transition-state theory on RPBE//r2SCAN+rVV10 run on hydroxylated α-cristobalite SiO2(101) (4.9 OH/nm², single silanols), etch step (*O)SiF(CH3)2 + HCl(g) → *OH + SiClF(CH3)2(g) (HCl breaking the last Si-O back bond), simulation cell of 1.63 nm² (remark: r2SCAN+rVV10 missed its lab check on barriers) finished: log10 of the forward rate per vacant site (s⁻¹) from the gas at a reactant partial pressure of 1 Torr and 25 °C = -18.9, log10 of the forward rate per vacant site (s⁻¹) from the gas at a reactant partial pressure of 1 Torr and 250 °C = -9.6, log10 of the forward rate per vacant site (s⁻¹) from the gas at a reactant partial pressure of 1 Torr and 600 °C = -4.6